Computed values

TASK run on O vacancy close to the Ge(001)/GeO2 interface, 2-coordinated site (all Ge) in amorphous GeO2, 2.5 Å away from interface 2 (remark: one site in one model; one charge is only metastable; the same calculation in HSE06 missed its lab check) finished: transition level above valence band of Ge (0/-1) = 1.10 eV